DFT results

When [Ta(NO3)(OH)4(H2O)]⁰(aq) (distorted octahedral, singlet, ligand bound by 1 O; ligand, in any protonation state: nitrate) is calculated with ωB97M-V/SMD//B3LYP-D4 with no outer waters, the net atomic charge of tantalum from intrinsic atomic orbitals is 2.00 e, the Σq_IAO over the NO3 ligand is -0.72 e, the average net charge per OH⁻ ligand from IAO population analysis is -0.36 e, the aqua ligand charge (IAO) is 0.15 e and the maximum hydrogen IAO charge is 0.438 e.

When an isolated pair of neutral N and Mg atoms (lowest electronic state found, head-on collision, by centre-of-mass energy) is calculated with scalar-relativistic MP2 (remark: not checked against measurements), the minimum interatomic separation R_min in a collision at 1 eV is 1.610 Å, the minimum interatomic separation R_min in a collision at 3 eV is 1.457 Å, the minimum interatomic separation R_min in a collision at 30 eV is 0.944 Å, the minimum interatomic separation R_min in a collision at 100 eV is 0.659 Å, the minimum interatomic separation R_min in a collision at 300 eV is 0.4643 Å and the minimum interatomic separation R_min in a collision at 1000 eV is 0.2885 Å.

When a free-standing (001) slab of polar orthorhombic (Pca21) ZrO2 with 6 cation layers (bulk polarization along c, both surfaces with 2 H2O adsorbed apiece per 27 Å² cell, surface polarity assigned as cleaved) is calculated with r2SCAN on r2SCAN+rVV10 geometries (remark: not checked against measurements), the polymorph energy of the bulk from which the slab was cut, measured from the monoclinic (P21/c) bulk is 50.0 meV per cation.

We ran RPBE//r2SCAN+rVV10 on the reaction O-AlMe2* + OH → O-AlMe(OH)* + Me (ligand's substitution by a radical; following O-H* + AlMe3 → O-AlMe2* + CH4; the grafted Al is bonded to one O and one OH of the surface) on (101)-oriented alpha-cristobalite SiO2 with a silanol number of 4.9 OH/nm2 (all single silanols) (in-plane supercell area of 1.63 nm²) (remark: not checked against measurements; an electron probably moves on adsorption; the surface has already gained unpaired spins) and found that its E_act (adsorbed reactants → TS) is 0.09 eV.

When the gas-phase reaction SiMe3(NiPr2) → SiHMe3 + iPrN=CMe2 is calculated with transition-state theory on CCSD(T)//PBE0-D3(BJ) (remark: not checked against measurements), the log10 of the HPL rate constant k∞ in s⁻¹ at 200 °C is -23.3, the log10 of the HPL rate constant k∞ in s⁻¹ at 300 °C is -17.0 and the log10 of the HPL rate constant k∞ in s⁻¹ at 400 °C is -12.5.

We ran DFT (r2SCAN) on the C-C pair (interstitial C) in molybdenum (Mo) [Im-3m, no. 229] (108-site supercell, pair separation 3.67 Å, 1 common host neighbor, each C coordinated by 6 Mo) (remark: not checked against measurements; the interaction reaches far, so further shells and periodic images may matter) and found that its binding energy Eb (positive values indicate an attractive interaction) is 0.298 eV.

We ran DFT (PBEsol) on Ca-doped SrTiO3 perovskite (4 Ca replacing Sr per 8 f.u.) (one quasi-random cell, (110) film at 0% biaxial strain, space group Pm, pseudocubic axes a ≤ b, single domain at 0 K and fixed strain) (remark: the same calculation in r2SCAN+rVV10 missed its lab check; the perovskite cell's tilts and polarity may come from its cation order; for one orientation of the dopants; the cell is polar, so this may be a frozen ferroelectric's response; r2SCAN+rVV10 missed a lab check of how strain shifts anatase's soft mode; omits the quantum motion that keeps real SrTiO3 non-polar) and found that its electric-field-induced polarisation at 1 MV/cm along the softer of the two film-normal directions is 12.63 μC/cm2 and its out-of-plane energy storage density at 1 MV/cm (softer polarity) is 5.35 J/cm³.

We ran rev-vdW-DF2 on an isolated Au atom on TiN(111) precovered with 1 ML of NH at the next-layer N positions (remark: the same calculation in r2SCAN+rVV10 missed its lab check on barriers; an idealized termination) and found that its ΔE_hop, easy direction is 0.022 eV.

When *CH2NH2 → *CH2NH + *H over Cu(111) is calculated with RPBE//rev-vdW-DF2, the activation energy from the adsorbed reactant is 0.91 eV.

When interstitial hydrogen in amorphous indium gallium zinc oxide (In:Ga:Zn = 3:1:1) (sample average) is calculated with HISS (remark: a learned potential made the glass; not checked against measurements), the E_CBM − ε(+1/-1) for the lowest-energy site at each q (hydride only at q = -1) is -0.79 eV.

We ran scalar-relativistic ωB97M-V on an isolated pair of neutral He and In atoms (lowest electronic state found, head-on collision, by centre-of-mass energy) (remark: not checked against measurements) and found that its minimum interatomic separation R_min in a collision at 1000 eV is 0.2809 Å and its minimum interatomic separation R_min in a collision at 3000 eV is 0.1587 Å.

When an In atom (bonded to 5 O; to 6 O without the defect; 2.54 Å from the defect) at an O vacancy holding one H (charge +1; as H on metal; the missing O was bonded to 2 In, 1 Ga and 1 Zn; nearest metals Ga at 2.0 Å, In at 2.0 Å, In at 2.5 Å, Zn at 2.8 Å and Zn at 3.5 Å) in amorphous InGaZnO4 of low density (4.75 g/cm³) is calculated with DFT (r2SCAN) (remark: not checked against measurements; a learned potential made the glass; without the cell's charged background, about 0.2 eV higher per unit of positive charge; with the core hole its sign may differ), the initial-state chemical shift of the In 1s binding energy from its mean in the defect-free film is 0.35 eV and the initial-state contribution to the In 1s binding energy shift, referenced to the same atom with no defect present is 0.58 eV.

When the gas-phase dissociative ionization e⁻ + Cu(dmap)2 → Cu(dmap) + dmap⁺ (rearranged) + 2 e⁻ (dmap: 1-dimethylamino-2-propoxo) is calculated with PBE0-D3(BJ)//ωB97X-D3(BJ) (remark: not checked against measurements), the reaction threshold energy from thermochemistry at 0 K is 8.61 eV.

We ran a mean-field microkinetic model on r2SCAN+rVV10//rev-vdW-DF2 (worse than guessing on published processes) on thermal ALD of Ir on Ir(111) from IrCl3, then O2 (doses: 10 Pa for 2 s then 100 Pa for 10 s, with 5 s purges) (remark: this model missed its lab check; no growth of Ir; that may be false, as this functional puts deposition too far uphill) and found that its net number of Ir atoms deposited per unit area per cycle at 100 °C is 0.00 atoms/nm².

When the reaction aniline → NHPh* + H* (by N-H scission, opening one of the surface's Si-Si bonds) on Si(100) (2×1) reconstructed surface with every dimer atom capped by one H (1.18 nm² supercell, gas pressure 10 Pa) is calculated with transition-state theory on HSE06-D3(BJ)//r2SCAN+rVV10 (remark: r2SCAN+rVV10 missed its lab check on sticking probabilities; the product can fall back, so it assumes a further step that takes 1 s; the saddle covers only part of the step), the log10 of the net rate per site in s⁻¹ at 150 °C, for this reaction in the absence of competing ones is -8.2, the log10 of the net rate per site in s⁻¹ at 250 °C, for this reaction in the absence of competing ones is -7.2, the log10 of the net rate per site in s⁻¹ at 350 °C, for this reaction in the absence of competing ones is -7.9 and the log10 of the net rate per site in s⁻¹ at 450 °C, for this reaction in the absence of competing ones is -8.6.

We ran ωB97M-V//ωB97X-D3(BJ) on gas-phase elimination of atomic fluorine from HfF2(OH)2⁺ yielding HfF(OH)2⁺ (remark: not checked against measurements) and found that its fragmentation energy at 0 K is 2.38 eV.

We ran r2SCAN on r2SCAN+rVV10 geometries on a Mo atom (bonded to 2 O and 2 Cl, and to O of the surface) of intact adsorbed MoO2Cl2 on clean MgO(100) surface (surface coverage 0.71 nm⁻²) (remark: a bond of the surface opens) and found that its ground-state Bader charge of Mo is 2.54 e.

When the initial uptake of bis(ethylcyclopentadienyl)ruthenium after the inhibitor butylphosphonic acid (100 Pa; a layer with a one-molecule gap in each cell wherever it stays, which leaves SiOCH with none) on clean Ru(0001) vs. SiOCH modelled as methylated a-SiO2 with 2.8 Si-CH3/nm² and 1.4 OH/nm² (under 10 Pa of precursor) is calculated with transition-state theory on optB88-vdW//r2SCAN+rVV10 (no better than guessing on published processes) (remark: r2SCAN+rVV10 missed its lab check on sticking probabilities; first steps on ideal surfaces, not a film's selectivity; one patch of a glass that a learned potential made; the limits are for a further step that takes 1 s or no time; the slab may have a lower form; this approach missed its lab check on selectivity; uptake on Ru(0001) is rough; uptake on SiOCH may be too high), the lower limit of log10 r_uptake(Ru(0001)) − log10 r_uptake(SiOCH) at 150 °C is -3.7 and the upper limit of the common logarithm of the uptake rate on Ru(0001) divided by that on SiOCH, 150 °C is 0.0.

We ran optB88-vdW//rev-vdW-DF2 on CoH(PF3)4(ads) on (Co,Si)-terminated CoSi(100) (Si precoverage = 15.4 atoms/nm²) (in-plane cell area 1.56 nm²) (remark: the same calculation in rev-vdW-DF2 missed its lab check on clean surfaces; the layer is metastable) and found that its adsorption energy (negative values indicate binding) is -0.89 eV and its shift in adsorption energy vs. the clean surface (positive if weaker) is 0.06 eV.

When single Cs adatom on a free-standing pristine 1T-PtSe2 monolayer (at the energy maximum along the penetration reaction coordinate) is calculated with r2SCAN+rVV10, the energy cost of deforming the sheet is 6.91 eV.

When the reaction COOH* → CO2* + H* on Al/Sc-terminated Al3Sc(111) is calculated with rev-vdW-DF2 (remark: this method missed its lab check), the activation energy from the adsorbed reactant is 0.71 eV.

We ran PW6B95-D3(BJ)//ωB97X-D3(BJ) on the reactant complex of the gas-phase reaction HN(CH3)2 + SiF(OSiH3)3 → HF + Si(OSiH3)3(N(CH3)2) (singlet; second reactant: a molecular model of a fluoride; surface modeled: silica) (remark: not checked against measurements) and found that its enthalpy at 298 K with respect to the infinitely separated reactants is -31.8 kJ mol⁻¹.

We ran LAK + Boltzmann transport on fcc Ir(111) under a thin melt-quenched Al2O3 layer (layer of 49 atoms per nm², mean of 2 samples, 102 Å² surface cell) (remark: the same calculation in r2SCAN missed its lab check; a learned potential made the layer) and found that its diffuse scattering fraction 1 - p (0 for specular scattering) is 0.794 and its excess resistivity × film thickness per surface, thick-film limit is 4.70 μΩ cm nm.

We ran r2SCAN+rVV10 on Mo substituting for Si at the coincidence interface of tetragonal MoSi2(110) with two sheets of graphene (substituting on the most compressed Si site, one antisite atom per 0.71 nm², matched at 4:13 surface cells, rotated by 13.9°, graphene strained by 2.1% and 1.8%) (remark: not checked against measurements; an idealized interface, with no sites tried inside the graphene) and found that its segregation energy relative to a substitutional site in bulk MoSi2 (negative = favorable segregation) is -0.99 eV.

We ran optB88-vdW//rev-vdW-DF2 on scission of surface-bound Rh(C2H4)(CO)2 into surface-bound Rh(CO)2 and C2H4 on Rh(111) (remark: this method puts whole depositions too far uphill) and found that its ΔE of reaction with adsorbates at infinite separation is 0.22 eV.

We ran r2SCAN+rVV10 on polar orthorhombic (Pca21) Hf0.5Zr0.5O2 with Mg on 3.12% of the cation sites and compensating vacancies on 1.56% of the O sites ((111) film, 0% biaxial strain, Zr16Hf15MgO63 SQS cell, single domain, axis 1 = long axis, axis 3 ∥ P (fluorite reference)) and found that its piezoelectric tensor component e33 at fixed internal coordinates is 0.60 C/m², its internal-strain term of e33 is -1.96 C/m² and its clamped-ion elastic stiffness constant c33 is 432 GPa.

When the gas-phase dissociation AlHEt → AlEt + H is calculated with PBE0-D3(BJ)//ωB97X-D3(BJ) (remark: not checked against measurements), the BDE at 0 K is 2.05 eV.

When a free-standing 1.15 nm thick (111) film of Al [Fm-3m] (5 atomic layers, 300 K, current along [1-21]) is calculated with PBEsol on rescaled r2SCAN geometries (remark: not checked against measurements), the Sharvin conductance per unit width with EF shifted by -0.2 eV is 21.0 G₀/nm, the Sharvin conductance per unit width with EF shifted by -0.1 eV is 21.1 G₀/nm, the Sharvin conductance per unit width with EF shifted by +0.1 eV is 21.1 G₀/nm and the Sharvin conductance per unit width with EF shifted by +0.2 eV is 21.5 G₀/nm.

We ran ωB97M-V//PBE0-D3(BJ) on the gas-phase reaction MoCpH(CO)3 + NH3 → MoCp(NH2)(CO)3 + H2 (remark: not checked against measurements) and found that its ΔrH(298 K) is 92.0 kJ mol⁻¹, its reaction Gibbs energy, ΔrG, at T = 298 K and p = 1 bar is 104 kJ mol⁻¹, its reaction Gibbs energy, ΔrG, at T = 500 K and p = 1 bar is 112 kJ mol⁻¹ and its reaction Gibbs energy, ΔrG, at T = 700 K and p = 1 bar is 118 kJ mol⁻¹.

When an O atom (neighbours In at 2.11 Å (which has 6 O), In at 2.20 Å (6 O), In at 2.22 Å (6 O), In at 2.58 Å (4 O); 2.79 Å from the defect) at an O vacancy holding one H (charge +1; as H on metal; the missing O was bonded to 3 In; nearest metals In at 2.0 Å, In at 2.1 Å, In at 2.8 Å, In at 3.3 Å and In at 3.7 Å) in In-Zn-O in the amorphous phase (In:Zn at. ratio 2:1) is calculated with DFT (r2SCAN) (remark: not checked against measurements; a learned potential made the glass; without the cell's charged background, about 0.2 eV higher per unit of positive charge; with the core hole its sign may differ), the initial-state chemical shift of the O 1s binding energy from its mean in the defect-free film is 0.24 eV and the initial-state contribution to the O 1s binding energy shift, referenced to the same atom with no defect present is 0.41 eV.

We ran DFT (r2SCAN) on a complex of Si on the C site and the H interstitial (Si_{C}–H_{i}) in 4H-silicon carbide [P63mc, no. 186] (4H polytype, charge +1, Cs symmetry, local vibrational mode: the 2nd highest of 3) and found that its harmonic vibrational wavenumber is 1045 cm-1.

When one Li atom on substrate-free monolayer 1H-MoSe2 with an isolated O_Se point defect in the top Se sublayer (at the energy maximum along the penetration reaction coordinate) is calculated with r2SCAN+rVV10, the z − z_mid, with z_mid the mid-plane of the sheet is -0.40 Å, the Bader charge of Li is 0.80 e, the Hirshfeld moment on Li is 0.03 μB, the total spin moment M_tot is 1 μB, the shortest Li-Mo distance is 2.21 Å and the shortest Li-Se distance is 2.31 Å.